Simulation summary

crystal & symmetry & method & remark & result \\
\hline
NdMnSbO & P4/nmm & DFT-r2SCAN & 4f moments left out & largest local moment 4.04 μB; saturation magnetisation μ_0M_s 0.00 T; energy of the lowest non-ferromagnetic order relative to the ferromagnetic state -347 meV per magnetic atom \\
Ta₂O₄(CO₃) & P2₁/c & r²SCAN+rVV10 & - & magnetic moment per atom 0.00 μ_B/atom \\
Ba₂Ge & Pnma & DFT-r2SCAN & - & ρ 4.92 g/cm^3; ΔE vs. competing phases -66 meV/atom; cohesive energy (E_coh) 3.29 eV/atom \\
GdAlO₂ & R3̄m & DFT-r2SCAN & the magnetic order is undecided & largest local moment 6.84 μB; saturation magnetisation μ_0M_s 0.00 T; Fermi-level spin polarization magnitude 0.00 %; energy of the lowest non-ferromagnetic order relative to the ferromagnetic state -3 meV per magnetic atom \\